Calculated properties

hybrid DFT (HSE06) predicts that Ru at an interstitial site (Ru_i) in m-hafnium oxide (charge +1, spin 1/2, about Ci symmetry, nucleus: Ru with 4 O at 2.06 to 2.07 Å and 2 Hf at 2.52 Å, part of the defect and with the most spin) (remark: transition-metal guests' couplings missed their lab check; the orbital term is left out, and may be large) has an isotropic HFCC of ¹⁰¹Ru of -143 MHz and an axial HFC constant b for Ru-101 (A_parallel = a + 2b) of -24.6 MHz.

PBEsol on HSE06 geometries gives a regular Si-Si bond with added NH (charge 0; 1.4 Å into the Si from the interface; nearest its centre are N at 0.1 Å, H at 1.1 Å and Si at 1.7 Å) in a stack of SiO2 on Si(001) (model 2) (remark: atoms' shifts narrowly missed their lab check; one small model of the interface) a Si 2p ΔBE due to the defect (initial state, single atom, r = 5.1 Å from the defect centre) of -0.01 eV and a Si 2p ΔBE due to the defect (initial state, single atom, r = 5.4 Å from the defect centre) of -0.01 eV.

r2SCAN on r2SCAN+rVV10 geometries predicts that a C atom (bonded to 2 H, N and C; C-N 1.45 Å, C-C 1.53 Å) of intact adsorbed Hf(NEtMe)4 on bare Ru(0001) (coverage 0.63 per nm²) has a ground-state q_Bader(C) of 0.45 e.

hybrid DFT (HSE06) gives an Y monovacancy (V_Y) in bixbyite yttrium oxide (charge +2, spin 3/2, on the Y site with 6 O at a mean 2.28 Å, about C2 symmetry, nucleus: Y with 6 O at 2.23 to 2.32 Å, 2.28 Å from the atom with the most spin, mean of 2 alike) (remark: the state is in doubt; the ground state is unsure; the isotropic part lacks core polarization) a ⁸⁹Y hyperfine A-tensor eigenvalue of smallest magnitude of 1.03 MHz, a ⁸⁹Y hyperfine A-tensor eigenvalue of second-largest magnitude of 1.95 MHz and an yttrium-89 principal hyperfine coupling of greatest magnitude of 2.04 MHz.

DFT (r2SCAN) gives vacant In site near the boundary between non-crystalline HfO2 and non-crystalline In3GaZn2O8 (3.2 Å into the amorphous In3GaZn2O8 from interface 1) (remark: one site in one model; the glass itself may hold the carrier; includes a wider rearrangement of the stack; the same calculation in HSE06 missed its lab check) an Et − Ev (+1/0), a-In3GaZn2O8 of 0.21 eV and an Et − Ev (0/-1), a-In3GaZn2O8 of 0.21 eV.

LAK on r2SCAN geometries gives an O atom (bonded to 1 In and 2 Ga; 2.34 Å from the defect) at interstitial H (charge -1; as a hydroxyl; nearest metals Ga at 2.4 Å, Ga at 2.5 Å, Ga at 2.9 Å, In at 3.1 Å and Ga at 3.3 Å) in amorphous indium gallium zinc oxide with an atomic ratio of In:Ga:Zn = 1:4:1 (remark: such values missed their lab check; a learned potential made the glass; metals trap two of the electrons, and in HSE06 such forms are almost never as stable as charge +1; the sign means little, as η is near 1) a ¹⁷O quadrupole coupling constant (C_Q) of 4.60 MHz.

PBE0-D3(BJ)/SMD//B3LYP-D4 gives the aqueous reaction H2O + [Si(OH)(BH3)(SiH3)2]⁻ → [Si(OH)2(BH3)(SiH3)]⁻ + SiH4 (undissociated molecules at 1 mol/L in pure water, no explicit solvent) (remark: checked against only a few measurements) a reaction free energy at 25 °C of -80.0 kJ mol⁻¹.

PBE0-D3(BJ)//ωB97X-D3(BJ) predicts that the gas-phase dissociative electron attachment e⁻ + SbI2 → SbI + I⁻ (remark: not checked against measurements) has a thermochemical threshold Eth(0 K) of -0.85 eV.